Simulation summary

r2SCAN with a full core hole predicts that an O atom (neighbours In at 2.06 Å (which has 6 O), In at 2.14 Å (5 O), In at 2.16 Å (6 O), In at 2.42 Å (6 O)) in InGaZnO₄ (amorphous, low density, 5.53 g/cm³) (defect-free, quenched sample 4, 1 eV broadening, energy scale calibrated to ZnO's measured peak) (remark: not checked against measurements; a learned potential made the glass) has a peak cross-section of the O K-edge absorption (1st of 4 peaks) of 1.14 Mb, a peak cross-section of the O K-edge absorption (2nd of 4 peaks) of 0.63 Mb, a peak cross-section of the O K-edge absorption (3rd of 4 peaks) of 0.66 Mb and a peak cross-section of the O K-edge absorption (4th of 4 peaks) of 0.56 Mb.